First-principles data

With DFT (PBEsol), we obtain for a (11-20)-oriented surface of trigonal Sn2Ag5Pd in P3m1 (6.1-Å-thick slab) a γ_surf of 0.72 J/m². With optPBE-vdW, we obtain for a (010)-oriented surface of monoclinic NbZr5C6 in C2/m (9.8-Å-thick slab) (remark: doubtful: it includes the strain energy of another functional's geometry) a γ_surf of 3.29 J/m².